First-principles data

We ran r²SCAN+rVV10 on VO12S3 (space group P-1) and found that its number of 3d electrons per vanadium atom in filled states is 2.9, its occupied V 3d band centre relative to the VBM is -3.88 eV, its number of 3p electrons per sulfur atom in filled states is 1.3, its occupied S 3p band centre relative to the VBM is -6.46 eV, its number of 2p electrons per oxygen atom in filled states is 4.7 and its occupied O 2p band centre relative to the VBM is -3.27 eV.

We ran r²SCAN+rVV10 on Fr2UO2S2 (space group C2/m) and found that its number of 3p electrons per sulfur atom in filled states is 4.7 and its occupied S 3p band centre relative to the VBM is -0.88 eV.